According to PET-OMAD-S (machine-learned potential), Pb4Se3S [Pm-3m] has a ΔE_mix vs. Fm-3m PbSe and Fm-3m PbS of 8.087 meV/atom.